{"compound": "LaPt3Al2", "space_group": "P6/mmm", "system": "(10-10) surface, ending in LaPt over Al and, on the other side, ending in Al over 2 Pt", "method": "r2SCAN meta-GGA", "mean E_surf [J/m²]": 1.63, "mean surface stress (f_xx + f_yy)/2 (tension positive) [N/m]": 2.8}
{"compound": "(100)-oriented CoNi3Si8 surface", "space_group": "Pm-3m", "system": "terminated by 4 Si, with CoNi beneath and, on the other side, terminated by 2 Ni, with 4 Si beneath", "method": "r2SCAN meta-GGA", "mean E_surf [J/m²]": 2.02, "mean surface stress (f_xx + f_yy)/2 (tension positive) [N/m]": 1.4}
{"compound": "(103)-oriented Cu2GaAlSe4 surface", "space_group": "I-42m", "system": "terminated by half a layer of Cu, with Se and Ga beneath and, on the other side, terminated by half a layer of Cu, with Se and Al beneath", "method": "r2SCAN meta-GGA", "mean E_surf [J/m²]": 0.48, "mean surface stress (f_xx + f_yy)/2 (tension positive) [N/m]": 0.3}
{"compound": "(101)-oriented Ti3Pt4Bi2Sb2 surface", "space_group": "I-42m", "system": "terminated by half a layer of Bi, with Pt beneath", "method": "r2SCAN meta-GGA", "mean E_surf [J/m²]": 1.32, "mean surface stress (f_xx + f_yy)/2 (tension positive) [N/m]": 1.3}
{"compound": "(101)-oriented CaCu2Si2 surface", "space_group": "I4/mmm", "system": "Cu-terminated, with Si beneath and, on the other side, Ca-terminated, with Cu beneath", "method": "r2SCAN meta-GGA", "mean E_surf [J/m²]": 1.37, "mean surface stress (f_xx + f_yy)/2 (tension positive) [N/m]": 0.3}
{"compound": "(100)-oriented Zr3SnO8 surface", "space_group": "P-43m", "system": "terminated by 2 O, with 2 Zr beneath and, on the other side, terminated by 2 O, with ZrSn beneath", "method": "r2SCAN meta-GGA", "mean E_surf [J/m²]": 1.57, "E_SS − E_V (filled surface states) [eV]": 0.53, "onset of empty surface states below the bulk CB edge [eV]": 0.98, "mean surface stress (f_xx + f_yy)/2 (tension positive) [N/m]": 4.1}
{"compound": "AgInAl4Te8", "space_group": "C2", "system": "(001) surface, ending in Te over AgAl and, on the other side, ending in Te over Al, Te, Te and InAl", "method": "r2SCAN+rVV10", "mean E_surf [J/m²]": 0.50, "mean surface stress (f_xx + f_yy)/2 (tension positive) [N/m]": 0.2}
{"compound": "K3O(NO2)", "space_group": "I4cm", "system": "(310) face, K-terminated, with K2O2 beneath and, on the other side, O-terminated, with K, O and 2 N beneath", "method": "r2SCAN meta-GGA", "mean E_surf [J/m²]": 0.32, "mean surface stress (f_xx + f_yy)/2 (tension positive) [N/m]": 0.2}
{"compound": "(001)-oriented Ba4SrSn5O15 surface", "space_group": "P4/mmm", "system": "SnO2-terminated, with SrO beneath and, on the other side, BaO-terminated, with SnO2, BaO, SnO2, BaO, SnO2 and BaO beneath", "method": "r2SCAN meta-GGA", "mean E_surf [J/m²]": 1.19, "E_SS − E_V (filled surface states) [eV]": 0.14, "onset of empty surface states below the bulk CB edge [eV]": 0.73, "mean surface stress (f_xx + f_yy)/2 (tension positive) [N/m]": 2.1}
{"compound": "CeB2C", "space_group": "R-3m", "system": "(0001) surface, ending in Ce over Ce and B6C3 and, on the other side, ending in Ce over B6C3", "method": "r2SCAN meta-GGA", "mean E_surf [J/m²]": 1.68, "mean surface stress (f_xx + f_yy)/2 (tension positive) [N/m]": 0.8}
{"compound": "(110)-oriented antiperovskite MgNi3C surface", "system": "terminated by 2 Ni, with MgNiC beneath and, on the other side, MgNiC-terminated, with 2 Ni beneath", "method": "r2SCAN meta-GGA", "mean E_surf [J/m²]": 2.19, "mean surface stress (f_xx + f_yy)/2 (tension positive) [N/m]": 2.8}
{"compound": "ZrCo2Si2", "space_group": "I4/mmm", "system": "(001) surface, ending in Zr over Si and, on the other side, ending in Si over 2 Co", "method": "r2SCAN meta-GGA", "mean E_surf [J/m²]": 2.35, "mean surface stress (f_xx + f_yy)/2 (tension positive) [N/m]": -0.6}
{"compound": "NbFeP", "space_group": "Pnma", "system": "(100) surface, ending in half a plane of Nb over Nb and, on the other side, ending in half a plane of Nb over Fe", "method": "r2SCAN meta-GGA", "mean E_surf [J/m²]": 3.09, "mean surface stress (f_xx + f_yy)/2 (tension positive) [N/m]": 0.9}
{"compound": "(11-21)-oriented HfCoGa surface", "space_group": "P-62m", "system": "terminated by 2 Co, with 2 Hf beneath and, on the other side, Co-terminated, with Ga beneath", "method": "r2SCAN meta-GGA", "mean E_surf [J/m²]": 2.01, "mean surface stress (f_xx + f_yy)/2 (tension positive) [N/m]": 1.7}
{"compound": "(10-11)-oriented Zr6CO surface", "space_group": "R32", "system": "terminated by half a layer of Zr, with C, Zr, Zr and Zr beneath and, on the other side, terminated by half a layer of Zr, with Zr and O beneath", "method": "r2SCAN meta-GGA", "mean E_surf [J/m²]": 1.97, "mean surface stress (f_xx + f_yy)/2 (tension positive) [N/m]": 1.7}
{"compound": "(100)-oriented Al2Ti7O15 surface", "space_group": "C2/m", "system": "O-terminated, with O and Al beneath and, on the other side, O-terminated, with TiO beneath", "method": "r2SCAN meta-GGA", "mean E_surf [J/m²]": 1.12, "mean surface stress (f_xx + f_yy)/2 (tension positive) [N/m]": 0.0}
{"compound": "(101)-oriented Th2AlH4 surface", "space_group": "I4/mcm", "system": "terminated by half a layer of H, with H beneath and, on the other side, terminated by half a layer of H, with Th beneath", "method": "r2SCAN meta-GGA", "mean E_surf [J/m²]": 1.17, "mean surface stress (f_xx + f_yy)/2 (tension positive) [N/m]": 0.6}
{"compound": "(101)-oriented BaPdIn2Sn surface", "space_group": "I4mm", "system": "terminated by half a layer of Ba, with In beneath", "method": "r2SCAN meta-GGA", "mean E_surf [J/m²]": 0.76, "mean surface stress (f_xx + f_yy)/2 (tension positive) [N/m]": 1.0}
{"compound": "(001)-oriented ordered CaSe0.8S0.2 surface", "space_group": "Immm", "system": "terminated by half a layer of CaSe, with CaSe, CaSe and CaS beneath and, on the other side, terminated by half a layer of CaSe, with CaSe and CaS beneath", "method": "r2SCAN+rVV10", "mean E_surf [J/m²]": 0.84, "mean surface stress (f_xx + f_yy)/2 (tension positive) [N/m]": 0.6}
{"compound": "(001)-oriented Zr3AsN surface", "space_group": "Cmcm", "system": "Zr-terminated, with N beneath and, on the other side, ZrAs-terminated, with Zr beneath", "method": "r2SCAN meta-GGA", "mean E_surf [J/m²]": 1.99, "mean surface stress (f_xx + f_yy)/2 (tension positive) [N/m]": 2.3}
{"compound": "Ca2Cu3Si", "space_group": "Cm", "system": "(20-1) surface, ending in CaCu over Cu and, on the other side, ending in Ca over Si", "method": "r2SCAN meta-GGA", "mean E_surf [J/m²]": 0.73, "mean surface stress (f_xx + f_yy)/2 (tension positive) [N/m]": 0.8}
{"compound": "(101)-oriented UMn2Si2 surface", "space_group": "I4/mmm", "system": "Mn-terminated, with Si beneath and, on the other side, U-terminated, with Mn beneath", "method": "r2SCAN meta-GGA", "mean E_surf [J/m²]": 2.04, "mean surface stress (f_xx + f_yy)/2 (tension positive) [N/m]": -0.1}
{"compound": "TbMn6Sn6", "space_group": "P6/mmm", "system": "(0001) surface, ending in 2 Sn over Sn and, on the other side, ending in Sn over 3 Mn", "method": "r2SCAN meta-GGA", "mean E_surf [J/m²]": 0.88, "mean surface stress (f_xx + f_yy)/2 (tension positive) [N/m]": 1.5}
{"compound": "BiIn2S4", "space_group": "Imma", "system": "(110) surface, ending in half a plane of In over S", "method": "r2SCAN+rVV10", "mean E_surf [J/m²]": 0.36, "mean surface stress (f_xx + f_yy)/2 (tension positive) [N/m]": 0.8}